Computed values

tungsten carbide (P-6m2, No. 187), Mn solute, chemical potentials bounded by the elemental phases or spontaneous vacancy formation, competing compounds not considered by r2SCAN meta-GGA (remark: this method missed its lab check) → equilibrium activation energy Q for diffusion via W vacancies in the W-rich limit, measured from its lowest-energy site 9.94 eV, W-rich equilibrium activation enthalpy of diffusion via V_C, with its most stable site as the zero of energy 9.13 eV, C-rich equilibrium activation enthalpy of diffusion via V_W, with its most stable site as the zero of energy 9.48 eV, equilibrium activation energy Q for diffusion via C vacancies in the C-rich limit, measured from its lowest-energy site 10.51 eV
ditungsten carbide (P-31m, No. 162), Al solute, chemical potentials bounded by the elemental phases or spontaneous vacancy formation, competing compounds not considered by PBEsol on r2SCAN geometries (remark: the same calculation in r2SCAN missed its lab check) → equilibrium activation energy Q for diffusion via W vacancies in the W-rich limit, measured from its lowest-energy site 4.56 eV, C-rich equilibrium activation enthalpy of diffusion via V_W, with its most stable site as the zero of energy 4.45 eV